Calculated properties

formula	symmetry	case	functional	remark	surface energy [J/m²]
ScNbGe	I4/mmm, no. 139	(001) facet, 22.2 Å thin film	PET-MAD-S 1.6 (machine-learned potential)	-	1.08
Ag3Al7	C2/m, no. 12	(110) facet, 11.5 Å thin film	LDA	doubtful: it includes the strain energy of another functional's geometry	1.07
CoSe2	Fd-3m, no. 227	(001) facet, 7.2 Å thin film	PBEsol	-	0.55
AuRhO2	P63/mmc	(10-10) surface, 8.0 Å film	HISS+SOC	doubtful: it includes the strain energy of another functional's geometry	1.26